amorphous phase of InGaZnO<sub>4</sub> (3 K/ps quench), O atom (of a hydroxyl; neighbours Ga at 1.86 Å (which has 4 O), Zn at 1.95 Å (2 O); H at 0.993 Å; 0.99 Å from the defect) at interstitial H (charge -1; as a hydroxyl; nearest metals Ga at 2.4 Å, Zn at 2.5 Å, Ga at 2.5 Å, Zn at 2.7 Å and Zn at 2.8 Å) | HSE06 ΔSCF on r2SCAN geometries (remark: a learned potential made the glass; it may ionize in a larger cell; metals trap two of the electrons, and in HSE06 such forms are almost never as stable as charge +1; includes a lasting rearrangement of the glass; without the cell's charged background, about 0.2 eV higher per unit of positive charge) | core-level O 1s binding-energy shift (relative to its element's mean in the defect-free film) 0.59 eV
clean tungsten (110) surface, reaction Hf(NMe2)4 → C8H23HfN4* + H* (by C-H scission; Hf(NMe2)4 = tetrakis(dimethylamido)hafnium) at a full inhibitor layer of butanethiol (bound by BuSH → C4H9* + S* + ½ H2; 2.7 per nm²), less one molecule per cell,, slab cell with a surface area of 1.48 nm² | r2SCAN+rVV10 (remark: not checked against measurements; an unconfirmed saddle) | transition-state energy (relative to the separated reactants) -0.61 eV | activation barrier (from the adsorbed state) 0.56 eV | shift of the transition-state energy by the inhibitor (inhibited less uninhibited surface, each at its best site) 3.01 eV
vacuum-separated Hf<sub>0.5</sub>Zr<sub>0.5</sub>O<sub>2</sub> (111) slab containing 5 cation planes and constructed from the non-centrosymmetric orthorhombic structure (space group Pca2_1), polar c axis, layer-by-layer Hf/Zr ordering, 4 adsorbed HF per face per 45 Å² surface unit cell | PBEsol on r2SCAN+rVV10 geometries (remark: not checked against measurements) | energy of the crystal that it was cut from relative to the bulk monoclinic (P21/c) phase 55.2 meV per cation
clean copper (111) surface, full inhibitor layer of (dimethylamino)dimethyl(octyl)silane (bound by SiMe2(nOct)(NMe2) → SiC12H28N* + ½ H2), 1.3 molecules per nm² in a 1.48 nm² surface cell | r2SCAN+rVV10 | work function 3.48 eV
a free-standing (100) film of 6 cation layers cut from antipolar orthorhombic (Pbca) HfO2, indexed on a 10.0 × 5.2 × 5.0 Å cell, 1×2 cell, bare | one-shot HSE06 on r2SCAN+rVV10 orbitals and geometries (remark: not checked against measurements) | surface energy (mean of both faces) 1.93 J/m2 | energy relative to the bulk monoclinic (P21/c) phase 585.2 meV per cation | energy of the crystal that it was cut from relative to the bulk monoclinic (P21/c) phase 56.9 meV per cation
Sc-doped layered hexagonal AlN (50% of cation sites, layers held flat), epitaxially strained to the (0001) plane of the wurtzite phase at +1% biaxial strain, single Al<sub>24</sub>Sc<sub>24</sub>N<sub>48</sub> SQS | r2SCAN+rVV10 (remark: not checked against measurements) | lattice constant a 3.418 Å | lattice constant c 4.422 Å
amorphous SiO<sub>2</sub> with 4.1 OH/nm², reaction [C2H3O2]* + Zr(NMe2)4 → NMe2* + [C2H3O2]Zr(NMe2)3 (Zr(NMe2)4 = tetrakis(dimethylamido)zirconium) at a full inhibitor layer of acetic acid (bound by AcOH + OH* → C2H3O2* + H2O; 3.4 per nm²), less one molecule per cell,, 1.45 nm² slab cell, gas phase at 10 Pa | transition-state theory on HSE06-D3(BJ)//r2SCAN+rVV10 (remark: not checked against measurements; an unconfirmed saddle; one patch of a glass that a learned potential made; the slab has a lower form; with estimated vibrations) | log10 of the net rate per site in s⁻¹, ignoring competing reactions (150 °C) -0.1 | log10 of the net rate per site in s⁻¹, ignoring competing reactions (250 °C) -1.1 | log10 of the net rate per site in s⁻¹, ignoring competing reactions (350 °C) -1.7
gaseous Ru(C2Me2)(CO)3, name: (2-butyne)tricarbonylruthenium | ωB97M-V without VV10//ωB97X-D3(BJ) (remark: not checked against measurements) | mean static electronic polarizability 19.8 Å³
gaseous BH2Ph | PBE0-D3(BJ) | B-H distance (centre to ligand) 1.197 Å | B-C distance (centre to ligand) 1.531 Å | intrinsic atomic orbital charge on the central B 0.00 e | Bader charge on the central B 1.93 e
tetragonal BaTiO3 (P4mm), Cu on Ba's site | G0W0@r2SCAN + r2SCAN relaxation energies (remark: the perfect host is probably unstable at 0 K; less sure for a partly filled d or f shell; the host's gap is unsure; not converged with the cell's size; not checked against measurements) | transition level above valence band (+1/0) 1.09 eV
reaction Ni(acac)* + H* → Ni* + Hacac* on Ni/Si-terminated NiSi(111), Hacac: acetylacetone (enol), acac: acetylacetonate | harmonic transition-state theory on RPBE//rev-vdW-DF2 (remark: the barrier may be far too high, as the path may not begin at the reactant's lowest pose) | log10 of the forward rate constant in s⁻¹ (200 °C, per site at unit coverages) 0.4 | log10 of the forward rate constant in s⁻¹ (300 °C, per site at unit coverages) 2.5 | log10 of the forward rate constant in s⁻¹ (400 °C, per site at unit coverages) 4.0 | log10 of the backward rate constant in s⁻¹ (300 °C, per site at unit coverages) 13.1
beta-Si<sub>3</sub>N<sub>4</sub> (P6<sub>3</sub>/m), Mn<sub>Si</sub>, N↑ − N↓ equivalent to 3 μB at q = 0 and 4 μB at q = -1 | HISS (remark: this method missed its lab check) | transition level above valence band (0/-1) 1.60 eV | transition level below conduction band (0/-1) 5.03 eV